DFT results

At the r2SCAN molecular dynamics level, the recoil ejection of Mo from the surface of initially bare Mo(100), then modified (added S: 2.5 per nm²) (kick along the outward normal to the Mo atom, which has 9 Mo-Mo and 1 Mo-S bonds to the surface and lies 0.98 Å below the highest atom, 0.79 nm² cell at 0 K, one trajectory after a recoil of 7.046 eV) shows a F_restoring on Mo at t = 15.13 fs of 3.59 eV/Å, a F_restoring on Mo at t = 31.7 fs of 2.63 eV/Å, a F_restoring on Mo at t = 47.5 fs of 2.25 eV/Å, a F_restoring on Mo at t = 69.68 fs of 1.78 eV/Å, a F_restoring on Mo at t = 95.03 fs of 1.31 eV/Å and a F_restoring on Mo at t = 124.76 fs of 0.85 eV/Å.